First-principles data

Calculations on the elementary step Rh(CH₂CHCH₂)₃* + H* ⟶ Rh(CH₂CHCH₂)₂* + CH₃CHCH₂* on H-precovered Rh(211) at 11.2 H per nm² (1.78 nm² of surface per periodic cell) with harmonic transition-state theory on rev-vdW-DF2 (remark: this method missed its lab check on clean surfaces' barriers; a lower path, on which other bonds change too, may exist; the barrier may be too low, as DFT didn't follow the whole path; may be too fast, as any rise to the separated fragments isn't counted) yield a log10 of the forward rate coefficient in s⁻¹ per surface site at 200 °C, for unit coverages of the reactants of 8.3, a log10 of the forward rate coefficient in s⁻¹ per surface site at 300 °C, for unit coverages of the reactants of 9.3 and a log10 of the forward rate coefficient in s⁻¹ per surface site at 400 °C, for unit coverages of the reactants of 10.1.
Calculations on the reaction Ru(C2H5)Cp(CO)2* → Ru(C2H4)Cp(CO)2* + H* on Ru(10-15) precovered with 4.1 C2H5 per nm² (1.69 nm² cell) with harmonic transition-state theory on rev-vdW-DF2 (remark: this method missed its lab check on clean surfaces' barriers; may be too fast, as any rise to the separated fragments isn't counted) yield a log10 of the forward rate constant in s⁻¹ at 200 °C of 2.2, a log10 of the forward rate constant in s⁻¹ at 300 °C of 4.1 and a log10 of the forward rate constant in s⁻¹ at 400 °C of 5.4.
Calculations on the dissociation of adsorbed Ir(CH₂CHCH₂)₃ to adsorbed Ir(CH₂CHCH₂)₂ and CH₂CHCH₂ on the Ir(111) surface with CH₃C preadsorbed at a coverage of 3.7 nm⁻² (1.61 nm² of surface per periodic cell) with harmonic transition-state theory on rev-vdW-DF2 (remark: this method missed its lab check on clean surfaces' barriers) yield a log10 of the forward rate constant in s⁻¹ at 200 °C of 1.8, a log10 of the forward rate constant in s⁻¹ at 300 °C of 3.8, a log10 of the forward rate constant in s⁻¹ at 400 °C of 5.2, a lg(k_rev/s⁻¹) at 300 °C, site-normalised, unit coverages of -19.1 and a log₁₀ of the reaction probability per gas-surface collision at 300 °C, without blocking by the layer of -7.6.
With harmonic transition-state theory on optB88-vdW//rev-vdW-DF2, we obtain for the reaction Al(CH3)2Cl* → Al(CH3)Cl* + CH3* on Al-terminated Al3Ta(110) precovered with 8.6 Cl per nm² (1.4 nm² cell) (remark: the same calculation in rev-vdW-DF2 missed its lab check on clean surfaces' barriers; the surface itself rearranges; an adsorbed state may be short-lived; the layer has a lower arrangement that the search missed; may include a further rebuilding of the surface; no saddle, and the path may rise further; may be too fast, as any rise to the separated fragments isn't counted; the reactant is unbound in this method, so this means little) a log10 of the forward rate constant in s⁻¹ at 200 °C of 11.7, a log10 of the forward rate constant in s⁻¹ at 300 °C of 11.9 and a log10 of the forward rate constant in s⁻¹ at 400 °C of 12.0.
Calculations on the elementary step MoCl₅* + Zn* ⟶ MoCl₄* + ZnCl* on Zn-precovered Mo(110) at 14.3 Zn per nm² (1.12 nm² of surface per periodic cell) with harmonic transition-state theory on rev-vdW-DF2 (remark: this method missed its lab check on clean surfaces' barriers; close to its periodic image, so may depend on the cell's size; the path may rise further; only an estimate, as no saddle converged; may be too fast, as any rise to the separated fragments isn't counted) yield a log10 of the forward rate coefficient in s⁻¹ per surface site at 200 °C, for unit coverages of the reactants of 10.1, a log10 of the forward rate coefficient in s⁻¹ per surface site at 300 °C, for unit coverages of the reactants of 10.4 and a log10 of the forward rate coefficient in s⁻¹ per surface site at 400 °C, for unit coverages of the reactants of 10.6.
Calculations on the reaction Ni(EtCp)2* → Ni(EtCp)* + (EtCp)* on Ni/Si-terminated NiSi(111) precovered with 1.3 (EtCp) per nm² (1.54 nm² of surface per periodic cell) with harmonic transition-state theory on RPBE//rev-vdW-DF2 (remark: DFT didn't follow the whole path) yield a log10 of the forward rate constant in s⁻¹ at 200 °C of -2.7, a log10 of the forward rate constant in s⁻¹ at 300 °C of 0.0, a log10 of the forward rate constant in s⁻¹ at 400 °C of 1.9 and a lg(k_rev/s⁻¹) at 300 °C, site-normalised, unit coverages of -14.7.
With harmonic transition-state theory on r2SCAN+rVV10//rev-vdW-DF2, we obtain for the reaction Ti(N(CH3)2)2Cl2* → Ti(N(CH3)2)Cl2* + N(CH3)2* on Si-terminated C54-TiSi2(111) precovered with 17.6 Ti per nm² (1.36 nm² of surface per periodic cell) (remark: the same calculation in rev-vdW-DF2 missed its lab check on clean surfaces' barriers; the program warned about an electronic state; an adsorbed state may be short-lived; it may split as it lands; may be too fast, as any rise to the separated fragments isn't counted) a log10 of the forward rate constant in s⁻¹ at 200 °C of 10.6, a log10 of the forward rate constant in s⁻¹ at 300 °C of 11.0 and a log10 of the forward rate constant in s⁻¹ at 400 °C of 11.4.
With harmonic transition-state theory on RPBE//rev-vdW-DF2, we obtain for the reaction Al(C2H5)(dmap)* → Al(dmap)* + C2H5* on Al/Cu-terminated θ-CuAl2(101) (dmap: 1-dimethylamino-2-propoxide) a log10 of the forward rate constant in s⁻¹ at 200 °C of 0.5, a log10 of the forward rate constant in s⁻¹ at 300 °C of 2.5, a log10 of the forward rate constant in s⁻¹ at 400 °C of 3.9 and a lg(k_rev/s⁻¹) at 300 °C, site-normalised, unit coverages of 2.9.